First-principles data

Q: What does HSE06 give for VIrPb [F-43m]?
A: The formation energy from the elements is -0.1 eV/atom.

Task: estimate the r2SCAN result for MgSc2Ir [Fm-3m].
Answer: formation energy from the elements -0.6 eV/atom

Q: What does optB88-vdW give for Pd2AgSn2 [P-3m1]?
A: The formation energy from the elements is -0.2 eV/atom.

Q: What does r2SCAN give for BeMg3Te4 [Cm]?
A: The formation energy from the elements is -0.9 eV/atom.

Q: What does PBEsol give for TiAuAl2 [P4/mmm]?
A: The formation energy from the elements is -0.5 eV/atom.

Q: What does rSCAN give for SnPbTe2 [R-3m] (remark: doubtful: it includes the strain energy of another functional's geometry)?
A: The formation energy from the elements is -0.4 eV/atom.

Q: What does MACE-MPA-0 (machine-learned potential) give for HfIr2Ga [I4/mmm]?
A: The formation energy from the elements is -0.8 eV/atom.

Q: What does WC give for RbAlPH [P63mc]?
A: The formation energy from the elements is -0.5 eV/atom.

Q: What does r2SCAN give for AgGaSeTe [I212121]?
A: The formation energy from the elements is -0.4 eV/atom.

Task: estimate the MS-B86bl result for Sr3AsClBr2 [P4/mmm].
Answer: formation energy from the elements -1.9 eV/atom

Task: estimate the r2SCAN result for MgHgZn2TeSe3 [Cm].
Answer: formation energy from the elements -0.8 eV/atom

Task: estimate the PBEsol result for Cd3ZnS4 [Pmm2].
Answer: formation energy from the elements -0.7 eV/atom

Q: What does r2SCAN give for CaMgSe2 [P4/mmm]?
A: The formation energy from the elements is -1.8 eV/atom.

Q: What does r2SCAN+rVV10 give for Ti3CoPt2Ge3 [R32]?
A: The formation energy from the elements is -0.7 eV/atom.

Task: estimate the MS0 result for Ba3AsBr3 [Pm-3m].
Answer: formation energy from the elements -2.1 eV/atom

Q: What does WC give for La2C [P4/mmm]?
A: The formation energy from the elements is 0.1 eV/atom.